When Sc4Pd2CuAu (R-3m, No. 166) is calculated with r²SCAN, the asymmetry parameter of the electric field gradient at Pd is 0.00, the magnitude of the Pd quadrupole coupling constant is 0.682 MHz and the highest Pd NQR frequency is 0.205 MHz. We ran r²SCAN on Sr4RhGa (C2/c, No. 15) and found that its asymmetry parameter of the electric field gradient at Rh is 0.06. We ran r2SCAN+rVV10 on CuHgI2 (P2/m, No. 10) and found that its asymmetry parameter of the electric field gradient at Cu is 0.30, its Vzz at the Hg nucleus is -32.2 ×10²¹ V/m² and its asymmetry parameter of the electric field gradient at Hg is 0.40. When Pb2OsO6 (P21/c) is calculated with r²SCAN, the asymmetry parameter of the electric field gradient at Pb is 0.07, the Vzz at the Os nucleus is 3.74 ×10²¹ V/m², the asymmetry parameter of the electric field gradient at Os is 0.85, the magnitude of the Os quadrupole coupling constant is 77.8 MHz and the highest Os NQR frequency is 43.4 MHz. We ran r²SCAN on MgTaIr2 (Pmmm, No. 47) and found that its asymmetry parameter of the electric field gradient at Ta is 0.12. When Ba2Pd6PtGe (C2/m, No. 12) is calculated with r²SCAN, the asymmetry parameter of the electric field gradient at Ba is 0.29, the Vzz at the Pt nucleus is -21.9 ×10²¹ V/m² and the asymmetry parameter of the electric field gradient at Pt is 0.16. We ran r²SCAN on CaMg2Au2 (I4/mmm) and found that its asymmetry parameter of the electric field gradient at Au is 0.00, its magnitude of the Au quadrupole coupling constant is 264 MHz and its highest Au NQR frequency is 132 MHz. We ran r²SCAN on MgAu2Zn2Ga2 (C2/m) and found that its asymmetry parameter of the electric field gradient at Mg is 0.33, its Vzz at the Au nucleus is 9.60 ×10²¹ V/m² and its asymmetry parameter of the electric field gradient at Au is 0.01. We ran r²SCAN on RhPt2B (Cm) and found that its asymmetry parameter of the electric field gradient at Rh is 0.14. We ran r²SCAN on WRu2Ir (Ama2, No. 40) and found that its asymmetry parameter of the electric field gradient at W is 0.07, its Vzz at the Ir nucleus is -8.69 ×10²¹ V/m², its asymmetry parameter of the electric field gradient at Ir is 0.33, its magnitude of the Ir quadrupole coupling constant is 171 MHz and its highest Ir NQR frequency is 87.3 MHz. When LaAu (Pnma, No. 62) is calculated with r²SCAN, the asymmetry parameter of the electric field gradient at La is 0.14, the Vzz at the Au nucleus is 15.0 ×10²¹ V/m² and the asymmetry parameter of the electric field gradient at Au is 0.74. We ran r²SCAN on Mg2Ir5PtB2 (P4/mbm) and found that its asymmetry parameter of the electric field gradient at B is 0.21. We ran r2SCAN+rVV10 on LaMgTe2 (Amm2) and found that its asymmetry parameter of the electric field gradient at La is 0.15, its Vzz at the Mg nucleus is -1.49 ×10²¹ V/m² and its asymmetry parameter of the electric field gradient at Mg is 0.25. We ran r²SCAN on MgZr5Ir6 (Immm) and found that its asymmetry parameter of the electric field gradient at Mg is 0.11. We ran r²SCAN on TiTaMn2Ir2Al2 (P-4m2, No. 115) and found that its asymmetry parameter of the electric field gradient at Ta is 0.65. We ran r²SCAN on TaPd4Pt (C2/m, No. 12) and found that its asymmetry parameter of the electric field gradient at Ta is 0.00, its Vzz at the Pt nucleus is 18.2 ×10²¹ V/m² and its asymmetry parameter of the electric field gradient at Pt is 0.46.